Relaxed structures from a DFT study of the etch step HBr(g) → Br (on 1 In) + H (on 1 O) (HBr splitting its H-Br bond, starting over In and O) on fluorinated bixbyite In2O3(111), with 10.1 F per nm²

They can include metastable forms and reference structures, such as a clean host or a free molecule. Learned potentials proposed many of the starting structures, and made any amorphous part.

A slab (BrF18HIn48O63), relaxed in r2SCAN+rVV10 with the first 40 atoms held:
131
Lattice="14.3236 0 0 -7.1618 12.4046 0 0 0 25" pbc="T T F"
O -0.072 6.263 6
O 1.769 9.211 6
O -1.705 9.331 6
O 3.417 6.011 6.369
O -3.668 6.436 6.37
O 0.243 12.359 6.369
O 10.505 0.03 6.508
O 8.788 2.981 6.468
O 1.933 3.287 6.508
O 5.347 3.3 6.468
O 7.343 6.12 6.468
O 9.039 9.083 6.508
In -0.003 8.268 6.784
In 6.966 1.944 6.857
In 9.152 5.06 6.857
In 5.36 5.396 6.857
In -1.804 5.543 6.966
In 3.259 8.071 6.965
In -1.463 11.191 6.966
In 10.611 2.016 7.104
In 3.6 2.203 7.105
In 1.517 5.307 7.093
In 7.267 8.181 7.105
In -3.327 8.433 7.094
In 1.802 11.065 7.093
In 0.326 2.225 7.333
In -5.4 11.005 7.333
In 5.066 11.575 7.333
O 1.904 0.682 7.372
O 12.775 1.308 7.37
O 6.798 10.41 7.373
O 5.116 0.781 7.595
O 11.085 4.04 7.595
O 5.277 7.579 7.595
O -0.346 4.232 7.854
O 3.665 9.989 7.854
O -3.326 10.585 7.854
O 1.596 7.308 8.069
O -1.633 7.364 8.07
O 0.03 10.133 8.069
O 7.232 2.202 8.937
O 5.438 5.05 8.941
O 8.802 5.143 8.914
O 10.538 1.805 9.225
O 3.463 2.39 9.236
O 7.455 8.189 9.226
O -3.911 8.279 9.314
O 1.948 4.898 9.39
O 1.966 11.61 9.383
O 0.305 2.005 9.491
O -5.632 11.131 9.47
O 5.3 11.673 9.466
In 10.543 4.037 9.726
In 2.043 0.833 9.824
In 5.341 1.305 9.798
In 12.578 1.342 9.783
In 5.614 7.099 9.786
In 6.854 10.197 9.849
In 7.148 4.096 9.941
In 0.035 4.18 9.99
In -3.628 10.287 9.98
In 3.54 10.317 9.973
In 8.714 1.144 10.139
In 1.798 6.969 10.12
In 8.954 6.954 10.072
In -2.037 7.394 10.115
In 3.819 4.278 10.204
In 0.222 10.445 10.153
O 5.16 9.048 10.528
O -3.271 12.327 10.462
O 6.854 0.083 10.642
O -1.928 3.401 10.555
O -0.249 6.311 10.58
O -1.648 9.488 10.57
O 10.809 5.908 10.749
O 1.802 9.027 10.731
O 3.845 6.462 10.77
O 8.934 3.252 10.903
O 7.118 5.945 10.95
O 5.542 3.126 11.002
O 1.684 0.793 11.906
O 12.695 0.922 11.878
O 7.136 10.44 11.97
O 3.65 10.804 12.039
O 8.942 7.624 12.08
O -3.933 10.197 12.139
O 0.196 4.033 12.152
O 8.958 0.89 12.327
O 3.404 4.157 12.31
F 1.755 6.368 12.306
O -1.949 7.451 12.443
O 0.078 10.499 12.535
In -1.558 2.933 12.678
F 5.869 7.493 12.696
In -3.765 12.277 12.7
In 7.011 0.16 12.825
O 5.117 0.977 12.838
In -0.311 6.169 12.783
In -1.895 9.495 12.759
In 5.266 9.558 12.765
In -7.13 12.401 12.847
In 9.243 3.023 12.948
In 3.839 6.354 12.943
In -3.74 6.491 12.904
In 1.937 9.532 12.934
In 7.507 6.187 13.009
In 10.842 0.192 13.098
In 5.002 3.017 13.162
F 7.211 2.763 13.261
F -2.162 4.958 13.337
In 8.703 9.324 13.306
O 9.195 5.033 13.423
O 3.583 8.378 13.417
F 5.678 5.16 13.479
O 11.029 2.244 13.622
In 1.737 3.75 13.558
F 0.384 8.08 13.589
F -0.024 1.981 13.925
F 2.848 2.117 14.049
F -2.267 11.057 14.034
F -5.487 11.431 14.023
F 5.449 11.739 14.003
F -3.74 8.393 14.112
F 2.367 11.253 14.231
F 6.781 9.511 14.271
F 0.354 5.097 14.481
F 2.983 5.279 14.544
F 8.138 7.446 14.517
F 7.2 0.601 14.982
H 6.573 1.333 15.291
Br 5.41 2.834 15.743

A slab (BrF18HIn48O63), relaxed in r2SCAN+rVV10 with the first 40 atoms held:
131
Lattice="14.3236 0 0 -7.1618 12.4046 0 0 0 25" pbc="T T F"
O -0.072 6.263 6
O 1.769 9.211 6
O -1.705 9.331 6
O 3.417 6.011 6.369
O -3.668 6.436 6.37
O 0.243 12.359 6.369
O 10.505 0.03 6.508
O 8.788 2.981 6.468
O 1.933 3.287 6.508
O 5.347 3.3 6.468
O 7.343 6.12 6.468
O 9.039 9.083 6.508
In -0.003 8.268 6.784
In 6.966 1.944 6.857
In 9.152 5.06 6.857
In 5.36 5.396 6.857
In -1.804 5.543 6.966
In 3.259 8.071 6.965
In -1.463 11.191 6.966
In 10.611 2.016 7.104
In 3.6 2.203 7.105
In 1.517 5.307 7.093
In 7.267 8.181 7.105
In -3.327 8.433 7.094
In 1.802 11.065 7.093
In 0.326 2.225 7.333
In -5.4 11.005 7.333
In 5.066 11.575 7.333
O 1.904 0.682 7.372
O 12.775 1.308 7.37
O 6.798 10.41 7.373
O 5.116 0.781 7.595
O 11.085 4.04 7.595
O 5.277 7.579 7.595
O -0.346 4.232 7.854
O 3.665 9.989 7.854
O -3.326 10.585 7.854
O 1.596 7.308 8.069
O -1.633 7.364 8.07
O 0.03 10.133 8.069
O 7.256 2.177 8.926
O 5.438 5.051 8.934
O 8.788 5.123 8.919
O 10.562 1.811 9.227
O 3.451 2.369 9.224
O 7.44 8.178 9.237
O 1.943 4.911 9.346
O -3.947 8.259 9.305
O 1.963 11.605 9.372
O 0.325 1.996 9.507
O -5.621 11.158 9.484
O 5.3 11.678 9.484
In 5.38 1.261 9.751
In 12.593 1.339 9.819
In 10.522 4.012 9.75
In 5.605 7.103 9.803
In 6.859 10.193 9.842
In 2.071 0.845 9.87
In 7.149 4.071 9.935
In 0.042 4.195 9.963
In -3.632 10.266 9.971
In 3.538 10.356 10.017
In 8.757 1.134 10.149
In 3.795 4.29 10.135
In 8.928 6.928 10.095
In 1.789 6.984 10.105
In -2.068 7.367 10.105
In 0.197 10.464 10.151
O -1.911 3.411 10.547
O 5.148 9.073 10.546
O -1.667 9.455 10.519
O -3.218 12.311 10.498
O -0.254 6.321 10.564
O 6.894 0.122 10.722
O 10.793 5.882 10.738
O 3.823 6.475 10.748
O 1.807 9.042 10.711
O 5.487 3.077 10.899
O 8.903 3.221 10.942
O 7.074 5.897 10.969
O 12.823 0.983 11.929
O 7.199 10.411 11.945
O 1.839 0.861 12.008
O 0.279 4.085 12.103
O 8.906 7.541 12.106
O -3.905 10.161 12.129
O 3.362 4.193 12.24
O 3.624 10.807 12.157
O 9.148 0.856 12.263
F 1.732 6.505 12.302
O -1.998 7.412 12.426
O 0.01 10.444 12.426
In -1.433 2.968 12.623
F 5.859 7.446 12.651
In -1.889 9.444 12.723
In -3.616 12.223 12.704
In -0.321 6.176 12.767
In 5.293 9.544 12.77
In -7.029 12.378 12.807
In 7.182 0.083 12.936
In 3.813 6.388 12.935
In 10.549 6.419 12.913
In 1.885 9.447 12.889
O 5.253 0.999 13.039
In 9.023 2.911 13.034
In 4.961 3.034 12.966
F 7.005 3.624 13.03
In 7.435 6.007 13.05
F -2.113 4.939 13.308
In 8.714 9.26 13.282
O 9.228 4.94 13.443
O 3.577 8.393 13.441
In 10.743 0.052 13.455
O 11.076 2.433 13.609
In 1.749 3.76 13.584
F 0.286 8.1 13.62
F 5.435 5.228 13.74
F 0.166 2.127 13.942
F 5.602 11.603 13.893
F -2.235 11.009 14.031
F -5.438 11.391 14.002
F -3.8 8.34 14.126
F 1.791 11.201 14.133
F 6.836 9.392 14.247
F 7.817 1.596 14.305
F 3.221 2.465 14.271
F 0.294 5.086 14.463
F 2.858 5.348 14.512
F 8.065 7.244 14.542
H 11.151 2.414 14.587
Br 10.822 0.57 15.955

A slab (BrF18HIn48O63), relaxed in r2SCAN+rVV10 with the first 40 atoms held:
131
Lattice="14.3236 0 0 -7.1618 12.4046 0 0 0 25" pbc="T T F"
O -0.072 6.263 6
O 1.769 9.211 6
O -1.705 9.331 6
O 3.417 6.011 6.369
O -3.668 6.436 6.37
O 0.243 12.359 6.369
O 10.505 0.03 6.508
O 8.788 2.981 6.468
O 1.933 3.287 6.508
O 5.347 3.3 6.468
O 7.343 6.12 6.468
O 9.039 9.083 6.508
In -0.003 8.268 6.784
In 6.966 1.944 6.857
In 9.152 5.06 6.857
In 5.36 5.396 6.857
In -1.804 5.543 6.966
In 3.259 8.071 6.965
In -1.463 11.191 6.966
In 10.611 2.016 7.104
In 3.6 2.203 7.105
In 1.517 5.307 7.093
In 7.267 8.181 7.105
In -3.327 8.433 7.094
In 1.802 11.065 7.093
In 0.326 2.225 7.333
In -5.4 11.005 7.333
In 5.066 11.575 7.333
O 1.904 0.682 7.372
O 12.775 1.308 7.37
O 6.798 10.41 7.373
O 5.116 0.781 7.595
O 11.085 4.04 7.595
O 5.277 7.579 7.595
O -0.346 4.232 7.854
O 3.665 9.989 7.854
O -3.326 10.585 7.854
O 1.596 7.308 8.069
O -1.633 7.364 8.07
O 0.03 10.133 8.069
O 7.24 2.204 8.912
O 5.426 5.053 8.932
O 8.776 5.152 8.913
O 10.561 1.809 9.206
O 3.428 2.365 9.21
O 7.454 8.182 9.237
O -3.942 8.282 9.348
O 1.904 4.928 9.357
O 1.993 11.6 9.363
O 0.32 1.99 9.505
O -5.602 11.152 9.485
O 5.289 11.669 9.485
In 5.365 1.271 9.73
In 10.511 4.03 9.749
In 12.588 1.346 9.776
In 5.613 7.09 9.798
In 6.87 10.209 9.812
In 2.065 0.838 9.87
In 7.152 4.074 9.952
In 0.017 4.184 9.978
In -3.574 10.281 9.971
In 3.531 10.296 10.025
In 8.737 1.155 10.076
In 3.765 4.289 10.091
In 8.915 6.934 10.141
In 1.741 7.024 10.128
In -2.09 7.381 10.119
In 0.273 10.471 10.168
O -1.934 3.395 10.541
O 5.196 9.06 10.547
O -3.218 12.319 10.497
O -0.292 6.316 10.573
O -1.579 9.473 10.559
O 6.865 0.116 10.662
O 10.763 5.898 10.747
O 3.793 6.494 10.72
O 1.834 9.059 10.792
O 5.456 3.084 10.874
O 8.913 3.244 10.923
O 7.06 5.892 10.973
O 12.809 0.927 11.881
O 7.23 10.479 11.935
O 1.865 0.867 12.003
O 9.131 0.85 12.117
O 0.183 4.042 12.122
O -3.824 10.15 12.12
O 3.285 4.151 12.177
O 8.785 7.528 12.191
O 3.704 10.687 12.181
F 1.701 6.478 12.323
O -2.109 7.444 12.431
O 0.147 10.618 12.539
F 5.755 7.376 12.589
In -1.562 2.959 12.668
In -0.401 6.159 12.745
In -1.694 9.455 12.729
In 5.42 9.518 12.725
In -3.586 12.22 12.699
In 0.159 0.039 12.839
In 3.782 6.265 12.847
In 7.198 0.252 12.864
In 4.936 3.043 12.94
F 7.041 3.556 12.946
In 10.967 0.212 13.047
O 5.247 1.023 13.048
In 9.15 2.912 13.041
In 10.497 6.44 12.955
In 7.385 5.919 13.072
In 8.801 9.369 13.168
In 1.916 9.69 13.236
F -2.166 4.953 13.328
F 0.112 8.172 13.285
O 9.234 4.939 13.435
O 11.07 2.239 13.593
In 1.693 3.75 13.56
O 3.665 8.304 13.578
F 5.341 5.072 13.668
F 0.131 2.055 13.921
F -2.237 10.982 14.014
F -5.402 11.43 13.999
F 5.617 11.666 13.958
F 3.177 2.469 14.238
F 6.944 9.248 14.175
F 2.348 11.649 14.218
F 7.914 1.625 14.292
F -4.059 8.24 14.253
F 0.271 5.108 14.444
F 2.834 5.335 14.477
H 3.516 8.285 14.551
F 7.38 6.676 14.877
Br 1.653 9.078 15.736

A slab (BrF18HIn48O63), relaxed in r2SCAN+rVV10 with the first 40 atoms held:
131
Lattice="14.3236 0 0 -7.1618 12.4046 0 0 0 25" pbc="T T F"
O -0.072 6.263 6
O 1.769 9.211 6
O -1.705 9.331 6
O 3.417 6.011 6.369
O -3.668 6.436 6.37
O 0.243 12.359 6.369
O 10.505 0.03 6.508
O 8.788 2.981 6.468
O 1.933 3.287 6.508
O 5.347 3.3 6.468
O 7.343 6.12 6.468
O 9.039 9.083 6.508
In -0.003 8.268 6.784
In 6.966 1.944 6.857
In 9.152 5.06 6.857
In 5.36 5.396 6.857
In -1.804 5.543 6.966
In 3.259 8.071 6.965
In -1.463 11.191 6.966
In 10.611 2.016 7.104
In 3.6 2.203 7.105
In 1.517 5.307 7.093
In 7.267 8.181 7.105
In -3.327 8.433 7.094
In 1.802 11.065 7.093
In 0.326 2.225 7.333
In -5.4 11.005 7.333
In 5.066 11.575 7.333
O 1.904 0.682 7.372
O 12.775 1.308 7.37
O 6.798 10.41 7.373
O 5.116 0.781 7.595
O 11.085 4.04 7.595
O 5.277 7.579 7.595
O -0.346 4.232 7.854
O 3.665 9.989 7.854
O -3.326 10.585 7.854
O 1.596 7.308 8.069
O -1.633 7.364 8.07
O 0.03 10.133 8.069
O 7.236 2.235 8.92
O 5.425 5.04 8.94
O 8.789 5.127 8.927
O 10.513 1.815 9.246
O 3.453 2.365 9.231
O 7.453 8.18 9.233
O -3.919 8.263 9.307
O 1.932 4.915 9.358
O 1.995 11.629 9.366
O 0.324 2.007 9.5
O -5.621 11.154 9.482
O 5.309 11.683 9.468
In 5.362 1.256 9.735
In 12.579 1.361 9.761
In 10.499 3.999 9.774
In 5.605 7.099 9.781
In 6.863 10.201 9.848
In 2.05 0.843 9.869
In 7.146 4.073 9.956
In 0.031 4.201 9.972
In -3.613 10.263 9.97
In 3.549 10.349 9.978
In 3.786 4.285 10.138
In 8.943 6.934 10.084
In 1.774 6.999 10.11
In -2.058 7.39 10.116
In 0.226 10.529 10.149
In 8.657 1.134 10.2
O -1.911 3.413 10.526
O 5.161 9.056 10.529
O -3.254 12.315 10.527
O 6.823 0.082 10.575
O -0.259 6.332 10.57
O -1.601 9.49 10.573
O 3.816 6.484 10.74
O 1.795 9.065 10.726
O 10.794 5.892 10.753
O 5.484 3.062 10.957
O 8.883 3.233 11.005
O 7.051 5.904 10.966
O 12.831 0.946 11.852
O 1.792 0.848 12.006
O 7.157 10.441 11.966
O 0.231 4.098 12.131
O 8.873 7.551 12.092
O -3.95 10.061 12.083
O 3.697 10.831 12.072
O 3.326 4.195 12.232
O 9.029 0.812 12.292
F 1.722 6.508 12.311
O -2.003 7.466 12.43
In -1.485 2.982 12.641
O 0.15 10.598 12.633
F 5.833 7.451 12.69
In -1.735 9.494 12.733
In 5.287 9.547 12.749
In -3.743 12.091 12.653
In -0.346 6.197 12.768
In 3.816 6.393 12.901
In 10.549 6.457 12.917
In 1.95 9.507 12.883
In -7.058 12.397 12.854
In 10.976 0.279 13.021
In 4.939 3.061 12.988
In 7.458 6.087 13.023
In 9.162 2.951 13.12
O 5.032 0.961 13.247
F -2.146 4.993 13.337
In 8.683 9.243 13.318
F 6.997 3.022 13.377
O 3.585 8.407 13.423
O 11.127 2.308 13.499
O 9.173 5 13.458
In 1.729 3.802 13.596
F 5.546 5.129 13.573
F 0.264 8.151 13.565
In 7.683 0.012 13.727
F 0.173 2.107 13.919
F -2.48 10.899 14.022
F -5.462 11.368 14.017
F 5.529 11.848 14.031
H 5.126 0.774 14.209
F -3.889 8.26 14.177
F 6.76 9.533 14.269
F 2.333 11.282 14.252
F 3.225 2.607 14.374
F 0.329 5.154 14.477
F 2.93 5.395 14.503
F 7.958 7.386 14.525
F 8.764 1.641 14.713
Br -0.704 12.39 15.916
